Simulation summary

We ran r2SCAN+rVV10 on cesium silver tantalum sulfide (Cs<sub>2</sub>AgTaS<sub>4</sub>) [Fddd, orthorhombic] and found that its per-atom electron population of the occupied Cs(5p) states is 6.0, its cesium 5p band centre (filled states only, valence band top at zero) is -7.71 eV, its per-atom electron population of the occupied Ag(4d) states is 9.8, its silver 4d band centre (filled states only, valence band top at zero) is -3.33 eV, its per-atom electron population of the occupied Ta(5d) states is 3.7 and its per-atom electron population of the occupied S(3p) states is 4.8.
We ran r2SCAN meta-GGA on the Y-Mg-Zn compound Y<sub>3</sub>Mg<sub>2</sub>Zn [P4/mmm, tetragonal] and found that its ε′(633 nm) is -2.4 and its imaginary dielectric function ε<sub>2</sub>(633 nm) is 17.
We ran r2SCAN meta-GGA on EuTa6O16 [Amm2] and found that its average Bader volume of Eu is 17.1 Å3, its average Bader volume of Ta is 9.1 Å3 and its average Bader volume of O is 13.9 Å3.
We ran r2SCAN meta-GGA on Sr<sub>2</sub>Ti<sub>2</sub>SbAsOF<sub>2</sub> [I4mm, tetragonal] and found that its elastic constant C<sub>11</sub> is 153 GPa, its elastic constant C<sub>12</sub> is 76.2 GPa, its elastic constant C<sub>13</sub> is 43.6 GPa, its elastic constant C<sub>33</sub> is 89.5 GPa, its elastic constant C<sub>44</sub> is 46.8 GPa and its elastic constant C<sub>66</sub> is 61.2 GPa.
When Ra2ScO3Cl [P4/nmm] is calculated with r2SCAN meta-GGA, the per-atom electron population of the occupied Sc(3d) states is 1.3, the scandium 3d band centre (filled states only, valence band top at zero) is -1.72 eV, the per-atom electron population of the occupied O(2p) states is 5.2, the oxygen 2p band centre (filled states only, valence band top at zero) is -1.27 eV, the per-atom electron population of the occupied Cl(3p) states is 5.8 and the chlorine 3p band centre (filled states only, valence band top at zero) is -2.71 eV.
We ran r2SCAN+U on potassium zirconium vanadium fluoride (KZrVF<sub>7</sub>) [Pnna, orthorhombic] and found that its per-atom electron population of the occupied K(3p) states is 6.0, its potassium 3p band centre (filled states only, valence band top at zero) is -13.73 eV, its per-atom electron population of the occupied Zr(4d) states is 1.5, its zirconium 4d band centre (filled states only, valence band top at zero) is -7.32 eV, its per-atom electron population of the occupied V(3d) states is 3.4 and its vanadium 3d band centre (filled states only, valence band top at zero) is -0.64 eV.
We ran r2SCAN+rVV10 on SnBi2Se [P21/m] and found that its reflectance dip wavelength is 480 nm and its dip reflectivity R<sub>dip</sub> is 50 %.
When ScIr2Sn2 [Pmmn] is calculated with r2SCAN meta-GGA, the mean interband ε″ (800–2500 nm) is 22.
When terbium indium germanide (Tb<sub>2</sub>InGe<sub>2</sub>) [P4/mbm, tetragonal] is calculated with r2SCAN meta-GGA, the bulk elastic modulus is 74 GPa.
We ran r2SCAN meta-GGA on ordered CoGa<sub>0.25</sub>Al<sub>0.75</sub> [Pmmm, orthorhombic] and found that its shortest Co–Al distance is 2.45 Å and its shortest Co–Ga distance is 2.46 Å.
When the La-Rh-Cu-Ga compound LaRhCuGa<sub>2</sub> [P4/nmm, tetragonal] is calculated with r2SCAN meta-GGA, the La 5d PDOS at E<sub>F</sub> (states/eV/La atom) is 0.98, the La 4f PDOS at E<sub>F</sub> (states/eV/La atom) is 0.11, the Rh 4d PDOS at E<sub>F</sub> (states/eV/Rh atom) is 0.62, the Cu 3d PDOS at E<sub>F</sub> (states/eV/Cu atom) is 0.15, the Ga 4s PDOS at E<sub>F</sub> (states/eV/Ga atom) is 0.064 and the Ga 4p PDOS at E<sub>F</sub> (states/eV/Ga atom) is 0.74.
We ran r2SCAN meta-GGA on Er<sub>2</sub>OS<sub>2</sub> [P2<sub>1</sub>/c, monoclinic] (remark: 4f levels left out) and found that its computed band gap is 3.03 eV.
When RaCeCuS3 [Cmcm] is calculated with r2SCAN+rVV10, the sulfur 3p band centre (filled states only, valence band top at zero) is -3.76 eV.
When sodium lead plutonium selenide (Na<sub>2</sub>Pb<sub>3</sub>PuSe<sub>6</sub>) [C2/m, monoclinic] is calculated with r2SCAN+rVV10, the formation enthalpy is -1.09 eV/atom.
When Y2RuIrGe2 [Pmc21] is calculated with r2SCAN meta-GGA, the interband imaginary permittivity ε″ at 3 eV is 14 and the interband imaginary permittivity ε″ at 5 eV is 9.5.
We ran r2SCAN meta-GGA on Ca6GaSn2 [P-62m] and found that its per-atom electron population of the occupied Sn(5p) states is 4.3 and its centroid of the occupied Sn 5p PDOS (E<sub>F</sub> = 0) is -1.41 eV.
We ran r2SCAN+rVV10 on C<sub>10</sub>H<sub>18</sub>MnN<sub>2</sub>O<sub>8</sub> [P2<sub>1</sub>/c, monoclinic] and found that its Pugh's ratio B/G is 2.10, its longitudinal wave velocity is 4.36 km/s, its transverse sound velocity is 2.35 km/s, its v<sub>m</sub> is 2.63 km/s, its θ<sub>D</sub> is 372 K and its minimum phonon thermal conductivity is 1.1 W/m·K.
We ran r2SCAN meta-GGA on Y2Rh2Ga [C2/c] and found that its bulk resistivity times mean free path along the axis where the product is largest is 49.8 ×10⁻¹⁶ Ω m².
When Ag₂HgSnTe₃S [Cm, monoclinic] is calculated with r2SCAN+rVV10, the EFG tensor eigenvalue V<sub>zz</sub> for Ag is -6.54 ×10²¹ V/m², the η<sub>Q</sub>(Ag) is 0.64, the EFG tensor eigenvalue V<sub>zz</sub> for Sn is 1.80 ×10²¹ V/m², the η<sub>Q</sub>(Sn) is 0.90, the EFG tensor eigenvalue V<sub>zz</sub> for S is 10.6 ×10²¹ V/m² and the η<sub>Q</sub>(S) is 0.26.
We ran r2SCAN meta-GGA on La2Rh2Sb [P4/mbm] and found that its bare intraband plasma frequency ħω_p is 3.58 eV, its unscreened plasma energy (minimum over polarisation directions) is 2.94 eV, its lowest plasmon energy is 11.12 eV, its solar energy absorption of an opaque layer is 45 %, its VLT (10 nm film) is 24 % and its spectral width of the hyperbolic regime is 0.00 eV.
We ran r2SCAN meta-GGA on the Fe-Pd-Ag compound FePd<sub>2</sub>Ag [P4/mmm, tetragonal] and found that its μ_Fe is 3.43 Bohr magnetons and its μ_Pd is 0.28 Bohr magnetons.
We ran r2SCAN+rVV10 on C<sub>12</sub>H<sub>12</sub>N<sub>8</sub>NiO [P-1, triclinic] and found that its average Bader volume of Ni is 11.0 Å3, its average Bader volume of C is 11.1 Å3, its average Bader volume of O is 20.3 Å3, its average Bader volume of N is 13.6 Å3 and its average Bader volume of H is 5.3 Å3.
We ran r2SCAN meta-GGA on the Ti-Nb-Ni compound Ti<sub>2</sub>NbNi<sub>2</sub> [P4/mbm, tetragonal] and found that its Fermi-level density of states is 0.73 per eV per atom.
We ran r2SCAN shifted to the HSE06 gap on cadmium gold fluoride (CdAu<sub>2</sub>F<sub>8</sub>) [P4/mcc, tetragonal] and found that its optical absorption edge at 1 μm⁻¹ (direct transitions only) is 4.59 eV, its computed absorption edge offset above E<sub>g</sub> is 0.65 eV, its optical absorption edge at 10 μm⁻¹ (direct transitions only) is 6.22 eV, its coefficient of direct absorption for 589 nm light is 0.00 per μm and its η<sub>max</sub> of an ideal 0.5 μm thick solar cell (direct transitions only) is 0.0 %.